DFT results

1. cinnabar (HgS) (space group P3221), Sb substituting for S, 1 in 12: PBEsol+D3 total magnetization of the cell 0.994 μB, largest atomic spin magnetic moment 0.228 μB
2. Ge1 N4 Si2 (space group No. 6), substitutional C impurity at the N site (site 6 of 8), substituted fraction x = 1/16: PBE total magnetization of the cell 0.999 μB, largest atomic spin magnetic moment 0.352 μB
3. C2 Hf1 Si1 (space group No. 160), substitutional La impurity at the Hf site, substituted fraction x = 1/7: SCAN total magnetization of the cell 1 μB, largest atomic spin magnetic moment 0.387 μB
4. scheelite ZrGeO₄, neutral Zr vacancy defect, 24-site supercell: PBE (remark: doubtful) total magnetization of the cell 4 μB, largest atomic spin magnetic moment 0.444 μB